First-principles data

DFT (r2SCAN) run on Magnéli phase Ti4O7, vanadium-for-Ti substitution (site 4 of 4), site fraction 1/16 (remark: doubtful: the cells may be in different spin or electronic states, so their differences needn't come from the stated change) finished: net μ_spin per cell = 8.713 Bohr magnetons
optB88-vdW run on IrTiLiSi (space group F-43m), neutral Si vacancy (V_Si), supercell size: 64 atoms finished: net μ_spin per cell = 1.946 Bohr magnetons, largest on-site spin moment = 0.127 Bohr magnetons
DFT (PBEsol) run on zinc-blende BN, C-for-N substitution (C_N), site fraction 1/27 (remark: doubtful: the moment doesn't fit the electron count, so bands are partly filled on this k-mesh) finished: net μ_spin per cell = 0.706 Bohr magnetons, largest on-site spin moment = 0.115 Bohr magnetons
DFT (PBEsol) run on Co3ZrSc2 (space group P4/mmm), Ta-for-Sc substitution (Ta_Sc), site fraction 1/8 (remark: doubtful) finished: net μ_spin per cell = 4.769 Bohr magnetons
DFT (r2SCAN) run on WMoS3Se, In substituting for W in a sheet, 1 in 6 (remark: doubtful: the moment doesn't fit the electron count, so bands are partly filled on this k-mesh) finished: net μ_spin per cell = 1.5 Bohr magnetons, largest on-site spin moment = 0.369 Bohr magnetons
DFT (PBEsol) run on MgCsH3 (space group R-3m), Na-for-Mg substitution (Na_Mg) (site 1 of 2), 16.7% Na substitution (remark: doubtful) finished: net μ_spin per cell = 0.261 Bohr magnetons, largest on-site spin moment = 0.014 Bohr magnetons
DFT (r2SCAN) run on chalcopyrite MgSiP2 (space group I-42d), Ge substituting for P, 1 in 20 finished: net μ_spin per cell = 1 Bohr magnetons, largest on-site spin moment = 0.251 Bohr magnetons
DFT (PBEsol) run on Al4GaB3N8 (space group Cm), neutral interstitial N (N_i), supercell size: 48 atoms (remark: doubtful: the cell isn't fully relaxed) finished: net μ_spin per cell = 1 Bohr magnetons, largest on-site spin moment = 0.224 Bohr magnetons
r2SCAN0 run on ZnGdCsTe3 (space group Cmcm), neutral Gd vacancy (V_Gd), supercell size: 36 atoms finished: net μ_spin per cell = 32 Bohr magnetons, largest on-site spin moment = 6.867 Bohr magnetons
DFT (r2SCAN) run on rutile SnO2 (space group P42/mnm), Mo substituting for Sn, 1 in 8 finished: net μ_spin per cell = 1.97 Bohr magnetons, largest on-site spin moment = 1.651 Bohr magnetons
DFT (PBEsol) run on 2H-CuScO2 (space group P63/mmc), P-for-O substitution (P_O), site fraction 1/16 finished: net μ_spin per cell = 1 Bohr magnetons, largest on-site spin moment = 0.208 Bohr magnetons
DFT (PBEsol) run on KH4F5 (space group I41/a), Se-for-F substitution (Se_F) (3-fold site), site fraction 1/20 finished: net μ_spin per cell = 1 Bohr magnetons